Computed values

At the r2SCAN meta-GGA level, TiCoRh4Zn2 (space group No. 123) shows a heat of formation of -0.5 eV atom⁻¹.

At the r²SCAN+rVV10 level, Sr3SbP (space group P21/c) shows a heat of formation of -1.2 eV atom⁻¹.

According to r2SCAN meta-GGA, SrNiAuGa2 (space group No. 129) has a heat of formation of -0.5 eV atom⁻¹.

At the r²SCAN+U level, RaVF6 (space group No. 12) shows a heat of formation of -3.5 eV atom⁻¹.

At the r²SCAN+rVV10 level, CsTl2AcBr6 (space group No. 146) shows a heat of formation of -1.7 eV atom⁻¹.

At the r2SCAN meta-GGA level, Sc2PdPt (space group No. 123) shows a heat of formation of -1.1 eV atom⁻¹.

At the r2SCAN meta-GGA level, LuCr4Al8 (space group I4/mmm) shows a heat of formation of -0.3 eV atom⁻¹.

At the r2SCAN meta-GGA level, MnPd7 (space group No. 225) shows a heat of formation of -0.2 eV atom⁻¹.

At the r2SCAN meta-GGA level, Ba2Ir2Zn3Ga (space group No. 8) shows a heat of formation of -0.4 eV atom⁻¹.

According to r2SCAN meta-GGA, ThCr2Si2-type RbCo2Se2 has a heat of formation of -0.6 eV atom⁻¹.

According to r2SCAN meta-GGA, Tm3InN (space group No. 221) has a heat of formation of -1.2 eV atom⁻¹.

According to r2SCAN meta-GGA, LaIr3Si7 (space group No. 167) has a heat of formation of -0.7 eV atom⁻¹.

According to r²SCAN+rVV10, Na3DyI6 (space group No. 5) has a heat of formation of -1.5 eV atom⁻¹.

At the r²SCAN+U level, K2Cu2NiF6 (space group C2/m) shows a heat of formation of -2.1 eV atom⁻¹.

At the r2SCAN meta-GGA level, Sc2Cu5Al5 (space group No. 47) shows a heat of formation of -0.4 eV atom⁻¹.

At the r2SCAN meta-GGA level, Ti2Pd2Ag2InAl (space group No. 115) shows a heat of formation of -0.4 eV atom⁻¹.